DFT results

Task: estimate the mTASK result for Al2SrTe4 [P4/nbm, no. 125].
Answer: calculated VBM–CBM gap 2.86 eV

Q: What does DFT-PBEsol give for half-Heusler CoMnTe (-1.5% uniaxial strain along [111]) (remark: without LO-TO splitting)?
A: The ω_max(Γ) is 262 cm-1.